First-principles data

We ran HSE12s on Sn incorporated on the Zr sublattice (3-fold site) in ZrMoCN in P3, no. 143 (1 in every 9 substituted) and found that its density of states N(E) averaged over approximately EF ± 0.4 eV is 0.309 states/eV per atom.
When Ru2Co4NiPtAl8 in I4/mmm, no. 139 is calculated with LDA, the calculated energy gap is 0.0 eV.
When a neutral missing In atom (site 1 of 3) in In3Al2N3As2 in Cm, no. 8 (pure-element reservoirs, 30-atom supercell) is calculated with HSE06 (remark: doubtful: it includes the strain energy of another functional's geometry), the E_form is 2.2 eV.
When Cs2CaICl3 in Immm is calculated with WC (remark: doubtful: the cell and its end members may not have kept one structure), the excess enthalpy over a mechanical mixture of I4/mmm Cs2CaI4 and I4/mmm Cs2CaCl4 is 62.83 meV atom⁻¹.
We ran PET-OMAD-S (machine-learned potential) on ordered AlP0.6Sb0.4 in Imm2, no. 44 and found that its V/N is 23 Å^3/atom.
We ran GGA-PBEsol on O substituting for N in a sheet of AlB2N3 (16.7% O) (remark: doubtful) and found that its electron affinity χ is 2.9 eV.
When a (100) slab of Fe3Pt2Ni in C2/m, no. 12 (film thickness 6.4 Å) is calculated with HSE06, the calculated energy gap is 0.0 eV.
When V3S4 in P63/m is calculated with r²SCAN+SOC, the density of states N(E) averaged over approximately EF ± 0.4 eV is 0.506 states/eV per atom.